Computed values

## rock-salt NbC (space group Fm-3m), La substituting for Nb, 1 in 27
r2SCAN results
D(E) averaged from about 0.4 eV below to about 0.4 eV above EF: 0.355 states/eV per atom

## CuNpCsS₃ (space group No. 63), Ni atom occupying a Cu lattice site, on 1 of 6 sublattice sites
r2SCAN results
remark: doubtful
D(E) averaged from about 0.4 eV below to about 0.4 eV above EF: 0.141 states/eV per atom
spin polarization near EF: 98.54 %
total spin magnetic moment of the cell: 17 μB
largest atomic spin magnetic moment: 3.170 μB

## Ni₆Sb (space group No. 123)
r2SCAN results
D(E) averaged from about 0.4 eV below to about 0.4 eV above EF: 0.985 states/eV per atom
spin polarization near EF: -58.51 %
largest atomic spin magnetic moment: 0.897 μB

## In₄BSb₅ (space group No. 8), neutral O interstitial defect, 30-atom supercell
PBEsol results
D(E) averaged from about 0.4 eV below to about 0.4 eV above EF: 0.045 states/eV per atom